When trigonal YbMg₂Bi₂ (space group No. 164) is calculated with r2SCAN+rVV10, the average partial charge on ytterbium by Bader partitioning is 1.37 e, the average partial charge on magnesium by Bader partitioning is 1.53 e and the average partial charge on bismuth by Bader partitioning is -2.21 e.

We ran r2SCAN meta-GGA on rhombohedral NaTl₂AgF₆ (space group No. 146) and found that its V/N is 17 Å^3/atom.

We ran r2SCAN meta-GGA on orthorhombic Ti₄Nb₄Al (space group No. 69) and found that its net magnetization is 0.0 Bohr magnetons per atom.

When tetragonal LiMg₂InTe₄ (space group No. 121) is calculated with r2SCAN+rVV10, the calculated minimum direct band gap with spin-orbit coupling is 2.06 eV.

We ran r2SCAN meta-GGA on Y5Pd4Pt (space group P4/mmm) and found that its formation energy per atom is -1.0 eV atom⁻¹.

We ran r2SCAN meta-GGA on orthorhombic Hf₃RhCu₂ (space group No. 65) and found that its elastic constant C44 is 58.5 GPa, its elastic constant C55 is 61.7 GPa and its elastic constant C66 is 32.3 GPa.

When tetragonal La₂Pd₃Ga₄Si (space group No. 115) is calculated with r2SCAN meta-GGA, the V/N is 20 Å^3/atom.

We ran r2SCAN + spin-orbit coupling on monoclinic ordered K₀.₅Na₁.₅CuP (space group No. 6) and found that its r²SCAN bandgap including SOC is 0.86 eV.

When ScZr6Ti2 (space group C2/c) is calculated with r2SCAN meta-GGA, the closest Ti–Ti contact distance is 2.83 Å, the Zr–Ti nearest-neighbor distance is 2.92 Å, the closest Zr–Zr contact distance is 2.94 Å and the Sc–Zr nearest-neighbor distance is 3.06 Å.

We ran r2SCAN meta-GGA on Ti3Ge (space group I-4) and found that its shear modulus is 64.0 GPa, its tensile modulus is 164 GPa, its Poisson coefficient is 0.28, its ρ is 5.36 g/cm³, its B is 127 GPa and its universal anisotropy index A^U is 0.32.

When monoclinic AgSn₂As₃ (space group No. 9) is calculated with r2SCAN+rVV10, the band center ε_4s − EF of occupied As states is -11.35 eV, the 4p-projected electron count per As site in the occupied bands is 3.7 and the band center ε_4p − EF of occupied As states is -3.39 eV.

When tetragonal CaTi₂Sb₂O (space group No. 123) is calculated with r2SCAN meta-GGA, the density of states at the Fermi level is 0.16 per eV per atom.

We ran r2SCAN + spin-orbit coupling on orthorhombic Mn₅P (space group No. 65) and found that its spin contribution to the magnetization is 0.38 T.

We ran r2SCAN+rVV10 on Ba2La4Sb3O2 (space group I4/mmm) and found that its ε2^inter(0.5 eV) is 18, its ε2^inter(0.75 eV) is 20, its ε2^inter(1 eV) is 5.4, its ε2^inter(1.25 eV) is 7.4, its ε2^inter(1.5 eV) is 6.2 and its ε2^inter(2 eV) is 4.0.

We ran r2SCAN meta-GGA on high-barium disilicate and found that its conduction-band effective mass is 0.49 m_0.

We ran r2SCAN meta-GGA on monoclinic NiTi₆N₃ (space group No. 11) and found that its Re(ε) at 633 nm is 2.0 and its imaginary part of the dielectric constant at a wavelength of 633 nm is 20.